DFT results

DFT (PBEsol) predicts that ordered In2.5Ga0.5S4 (I-4) has a formation energy of -0.51 eV/atom.
DFT (PBEsol) predicts that NiAgSn2 (P21/m) (-4.5% uniaxial strain along [010]) has a DOS within ~0.2 eV of E_F of 0.373 states/eV per atom, an E_strained − E_unstrained of 2.201 meV atom⁻¹ and a uniaxial tensile stress (negative in compression) of -0.765 GPa.
HSE06 hybrid DFT predicts that Sr2Ca3Pt2 (C2/m) (remark: without LO-TO splitting) has an ω_max(Γ) of 207 cm-1.
DFT (PBEsol) gives LaAu5 (P6/mmm) (remark: without LO-TO splitting) an ω_max(Γ) of 197 cm-1.
r2SCAN meta-GGA gives NpCuPO (P4/nmm) a total magnetic moment per atom of 0.78 μ_B/atom.
HSE06 hybrid DFT gives La2InO2 (I4/mmm) (+1.6% biaxial strain in the (001) plane, other dimensions held) a DOS within ~0.2 eV of E_F of 0.548 states/eV per atom, an E_strained − E_unstrained of 5.386 meV atom⁻¹ and a mean biaxial stress (tension positive) of 2.085 GPa.
TM gives Ir6Al5Si (Cmmm) (in the unit cell of Co6Al5Si) a DOS within ~0.4 eV of E_F of 0.483 states/eV per atom.
r²SCAN+D3(BJ) predicts that CO2 (carbon dioxide) (P42/mnm) (under an applied pressure of 2 GPa) has a lowest zone-center optical phonon frequency (negative if imaginary) of 129.0 cm-1.
HSE12s gives NpCo2 (Fd-3m) a DOS within ~0.2 eV of E_F of 0.461 states/eV per atom.
Stillinger-Weber (force field) predicts that Cd4ZnSe5 (I-4) (-1.2% biaxial strain in the (001) plane) has an E_strained − E_unstrained of 2.329 meV atom⁻¹ and a mean biaxial stress (tension positive) of -1.174 GPa.
DFT (PBEsol) predicts that high-temperature hexagonal barium aluminum oxide has an effective mass of electrons of 0.43 m0.
MS-PBEl predicts that PbMn2F6 (P-31m) (remark: doubtful) has a hole effective mass m_h* harmonically averaged over directions of 3.038 m0.
PET-OMat-S (machine-learned potential) gives SnSi3C2Ge2 (Cm) an incompressibility of 85 GPa.
r2SCAN meta-GGA predicts that La4Pd3Rh (P-1) (+1% biaxial strain in the (001) plane) has a computed bandgap energy of 0.00 eV.
PET-MAD-S 1.6+D3(BJ) (machine-learned potential) gives C12H16Cl4N2O6Pt (P-1) (under an applied pressure of 2 GPa) (remark: without LO-TO splitting) an ω_max(Γ) of 3678 cm-1.
optPBE-vdW predicts that TaTiVMo5 (I4mm) has a formation energy of -0.12 eV/atom.
HSE06 hybrid DFT gives Sn4Si7C (P3m1) a formation energy of 0.47 eV/atom.
PET-OMat-S (machine-learned potential) gives LaNiCu2 (R3m) an elastic constant C44 of 16.61 GPa, a Poisson's ratio (Voigt–Reuss–Hill average) of 0.353, an aggregate compressional wave velocity V_P of 3.892 km/s, an isotropic aggregate V_S of 1.857 km/s and a θ_D from elastic constants of 236.6 K.
BEEF-vdW predicts that UPd2Ge2 (I4/mmm) (remark: not the ground state) has a total magnetic moment per atom of 0.54 μ_B/atom.
r2SCAN meta-GGA predicts that TiNbMo2O6 (R3) (at 2.5 GPa) has a total magnetic moment per atom of 0.30 μ_B/atom.
GFN1-xTB (tight binding) predicts that GeSi5 (P-3m1) has a V/N of 22.3 A^3/atom.
r2SCAN meta-GGA predicts that ordered Cd0.125Hg0.375Zn0.5Se (P3m1) ((10-10) in-plane biaxial strain of +1.6%, no out-of-plane cell relaxation) (remark: doubtful: the gap is so narrow that the bands may be crossed or inverted) has a computed direct gap E_g,dir of 0.119 eV.
DFT-LDA predicts that IrCo3Pt (R3m) has a DOS within ~0.2 eV of E_F of 1.350 states/eV per atom, a spin polarisation in the vicinity of the Fermi level of -22.77 % and a highest spin magnetic moment among all atomic sites of 1.714 μ_B.
DFT (PBEsol) gives Rb3ReO4 (Imm2) (+2.4% uniaxial deformation along [001]) a strong optical absorption onset E_onset at 10 μm⁻¹ of 2.732 eV, a R(589 nm) of 12.05 %, a refractive index n (λ = 589 nm) of 2.024, an extinction coefficient k at 589 nm of 0.246 and a refractive index n (λ = 193 nm) of 1.445.